DFT results

Calculations on a Ti atom occupying an Ir lattice site (Ti_Ir) in D019 MoIr3 (substitution level 1/18) with r²SCAN yield a density of states within about 0.4 eV of the Fermi level of 0.668 states/eV per atom.

With r²SCAN, we obtain for the neutral Mg vacancy (V_Mg) (site 2 of 3) in Mg3Sc2SiO8 in Cm, No. 8 (calculated in a cell of 28 atoms) a calculated widest gap near the Fermi level of 3.834 eV and a calculated gap between filled and empty levels of 0.193 eV.

Calculations on the (11-20) surface of Cu3Al4 in R-3m (7.0 Å film) with TASK yield a work function of 4.3 eV.

Calculations on Cd2Al8Sb2AsP5Se2 in Pm, No. 6 with PET-OMAD-S (machine-learned potential) yield a shear modulus (Hill average) of 30.48 GPa, a Young's modulus (Hill average) of 79.33 GPa, a highest zone-centre vibration of the computed cell of 427.1 cm⁻¹, an energy of mixing from CdAl4SbAs3Se and CdAl4SbP3Se in the Pm structure of -0.301 meV/atom, a Poisson's ratio (Hill average) of 0.301 and a longitudinal speed of sound in a polycrystal of 5.319 km/s.

With HSE, we obtain for TaNb7N12 in Pm, No. 6 (remark: doubtful: it includes the strain energy of another functional's geometry) a formation energy of -1.0 eV/atom.

With r²SCAN, we obtain for a (010)-oriented Mg2CdTe3 surface in Cc, No. 9 (20.5-Å-thick slab) a calculated smallest direct gap of 2.507 eV.

With HSE, we obtain for a Sb atom occupying a Bi lattice site (Sb_Bi) in SrBiO2Br in P21/m, No. 11 (substitution level 1/6) a substitution energy of -0.3 eV.

Calculations on Mo2SSe2Te in Cm with PET-OMAD-S+D3(BJ) (machine-learned potential) yield a volume of 19 Å³/atom.

With GGA-PBEsol, we obtain for the (110) surface of MoCr in Pm-3m (10.5 Å film) a work function of 4.7 eV.

With OFR2, we obtain for a (010)-oriented Y2Rh2Zn surface in Immm, No. 71 (11.6-Å-thick slab) (remark: doubtful: it includes the strain energy of another functional's geometry) a surface energy of 1.5 J/m2.

With r²SCAN, we obtain for a Li atom occupying a Mg lattice site (Li_Mg) in MgZnGaAl2 in I4mm, No. 107 (substitution level 1/5) a density of states within about 0.4 eV of the Fermi level of 0.206 states/eV per atom.

Calculations on Ge substituting for Sc in rock-salt ScSe in Fm-3m (1 in 16) with r²SCAN yield a substitution energy of 3.8 eV.

With r²SCAN+rVV10, we obtain for a neutral W vacancy (site 2 of 2) in Mn3WO6 in R-3 (40-atom cell) (remark: not the ground state) a net spin moment of the cell of 54 μB and a largest spin moment on one atom of 4.152 μB.

Calculations on Pt substituting for Cu in delafossite ScCuO2 in R-3m (1 in 7) with TM (remark: doubtful: it includes the strain energy of another functional's geometry) yield a substitution energy of 1.2 eV.

Calculations on MgAu6Ag in P-6m2 with r²SCAN yield a lattice constant a of 5.793 Å and a lattice constant c of 4.785 Å.

With GGA-PBEsol, we obtain for the (11-20) surface of Y3ScC2Se2 in P3m1 (9.1 Å film) a surface energy of 1.4 J/m2.

With GGA-PBEsol, we obtain for the (111) surface of L12 ZrPt3 in Pm-3m (6.9 Å film) a surface energy of 2.1 J/m2.

Calculations on the neutral Be vacancy (V_Be) (site 2 of 3) in Be3HgZn2Te6 in P3m1, No. 156 (calculated in a cell of 36 atoms) with DSH (remark: doubtful: the moment doesn't fit the electron count, so bands are partly filled on this k-mesh) yield a calculated widest gap near the Fermi level of 1.288 eV, a calculated gap between filled and empty levels of 0.000 eV, a net spin moment of the cell of 0.500 μB and a largest spin moment on one atom of 0.128 μB.

With GGA-PBEsol, we obtain for a Bi atom occupying a Zn lattice site (Bi_Zn) in ZnBF5 in C2/c, No. 15 (substitution level 1/4) a net spin moment of the cell of 1 μB.

With r²SCAN, we obtain for a Ti atom occupying a Hf lattice site (Ti_Hf) in Hf2NbPd9 in P4/mmm, No. 123 (substitution level 1/4) a density of states within about 0.4 eV of the Fermi level of 0.529 states/eV per atom, a spin polarisation near the Fermi level of 49.75 %, a net spin moment of the cell of 2.627 μB and a largest spin moment on one atom of 0.854 μB.

With r²SCAN, we obtain for La2Zn3Ag5 in C2, No. 5 a formation energy of -0.2 eV/atom.

With HSE, we obtain for ScRuRh2B in P4/mmm, No. 123 a density of states within about 0.4 eV of the Fermi level of 0.377 states/eV per atom.

With AM05, we obtain for neutral antisite Cd on the Hg sublattice (Cd_Hg) in Mg3Cd2HgTe6 in P3m1, No. 156 (calculated in a cell of 48 atoms) a calculated widest gap near the Fermi level of 0.738 eV and a calculated gap between filled and empty levels of 0.738 eV.

With r²SCAN+D3(BJ), we obtain for an Al atom occupying a Si lattice site (Al_Si) (site 1 of 4) in TiSi2C3 in Cm, No. 8 (substitution level 1/16) (remark: doubtful: the cell isn't fully relaxed) a net spin moment of the cell of 1 μB and a largest spin moment on one atom of 0.314 μB.